First-principles data

PBEsol+SOC gives WTiCo8Al2 (space group P3m1, #156) a density of electronic states g(E) within roughly 0.4 eV on either side of the Fermi level of 1.276 states/eV per atom, a largest on-site spin moment of 0.745 Bohr magnetons and a maximum absolute local orbital moment of 0.038 Bohr magnetons.

r2SCAN predicts that NbCo2 (space group P63/mmc) (-0.8% biaxial strain in the (0001) plane) has a density of electronic states g(E) within roughly 0.4 eV on either side of the Fermi level of 1.325 states/eV per atom, a spin polarisation near the Fermi level of -10.77 % and a largest on-site spin moment of 1.381 Bohr magnetons.

MS1 gives Nb2V2Si4As3P (space group I4mm) a density of electronic states g(E) within roughly 0.4 eV on either side of the Fermi level of 0.224 states/eV per atom.

PBEsol predicts that V8CrMo3 (space group C2/m) (+1.5% biaxial strain in the (100) plane) has a density of electronic states g(E) within roughly 0.4 eV on either side of the Fermi level of 1.189 states/eV per atom, a strain energy per atom of 5.222 meV atom⁻¹ and a mean in-plane stress (negative in compression) of 3.856 GPa.

SOGGA gives Mo4Co2CuNi (space group Pmm2, #25) a density of electronic states g(E) within roughly 0.4 eV on either side of the Fermi level of 0.853 states/eV per atom.

vdW-DF2 gives CoHgF2 (space group R-3m, #166) (↑↑↓↓ spin order) a density of electronic states g(E) within roughly 0.4 eV on either side of the Fermi level of 0.758 states/eV per atom, a largest on-site spin moment of 2.447 Bohr magnetons and an E − E(parallel-spin start) of 94.42 meV per Co atom.

HSE06 predicts that Hf3Mo4N7 (space group C2/m, #12) (in the unit cell of Hf3V4N7) has a density of electronic states g(E) within roughly 0.4 eV on either side of the Fermi level of 0.337 states/eV per atom.

MS-B86bl predicts that Sc4Bi3Se (space group Cmmm, #65) (Cmmm site ordering) has a density of electronic states g(E) within roughly 0.4 eV on either side of the Fermi level of 0.383 states/eV per atom.

r2SCAN predicts that WRuIr2O8 (space group Cmm2) (+1% uniaxial strain along [100]) has a density of electronic states g(E) within roughly 0.4 eV on either side of the Fermi level of 0.440 states/eV per atom.

TM gives V5B6 (space group Cmmm, #65) a density of electronic states g(E) within roughly 0.4 eV on either side of the Fermi level of 0.372 states/eV per atom.

PBEsol gives WCu6Ti5 (space group Cmmm, #65) a density of electronic states g(E) within roughly 0.4 eV on either side of the Fermi level of 0.988 states/eV per atom.

MS1 predicts that Ti2TaNbCo12 (space group P4/mmm, #123) (-1.6% [100] uniaxial strain) has a density of electronic states g(E) within roughly 0.4 eV on either side of the Fermi level of 0.635 states/eV per atom.

r2SCAN predicts that Ti6Al3C2N (space group P6_322, #182) (+1.5% biaxial strain parallel to (0001), zero out-of-plane strain) has a density of electronic states g(E) within roughly 0.4 eV on either side of the Fermi level of 0.381 states/eV per atom, a strain energy per atom of 6.715 meV atom⁻¹ and a mean in-plane stress (negative in compression) of 5.505 GPa.

r2SCAN predicts that Fe3Co4Si (space group I4_1/amd, #141) has a density of electronic states g(E) within roughly 0.4 eV on either side of the Fermi level of 0.391 states/eV per atom, a spin polarisation near the Fermi level of -31.20 %, a largest on-site spin moment of 3.116 Bohr magnetons and an energy difference ΔE with respect to the P4/mmm ordered configuration of -0.538 meV atom⁻¹.

HSEsol gives La2NiSb (space group Pnma, #62) a density of electronic states g(E) within roughly 0.4 eV on either side of the Fermi level of 0.593 states/eV per atom.

r2SCAN predicts that C14 TaCo2 ((0001) plane strained biaxially by -0.5%) has a density of electronic states g(E) within roughly 0.4 eV on either side of the Fermi level of 1.325 states/eV per atom, a strain energy per atom of 1.035 meV atom⁻¹ and a mean in-plane stress (negative in compression) of -2.692 GPa.